Computed values

At the vdW-DF2 level, filled skutterudite CeFe4P12 (Im-3) shows an enthalpy of formation of -0.42 eV per atom.
According to r2SCANh, β-K2SO4-type Ba$_{2}$SiO$_{4}$ has an enthalpy of formation of -3.28 eV per atom. In experiments on it, the formation enthalpy is -544.8 kcal/mol.